Ta3NbW2Ru2 (Pmm2), neutral Ta-on-Ru antisite, 32-atom cell, from the pure elements by r2SCAN meta-GGA => formation energy 0.83 eV
Br$_6$IrNaRb$_2$ (P$\bar{3}$m1), (11$\bar{2}$0) surface plane, 11.0 Å thick by HSE06 hybrid DFT => CBM depth below vacuum 3.28 eV